Simulation summary

Q: What does PBEsol+SOC give for KNaLiNiO2 [I-4m2]?
A: The maximum spin magnetic moment on a single atom is 0.731 Bohr magnetons and the largest orbital moment magnitude on any atom is 0.206 Bohr magnetons.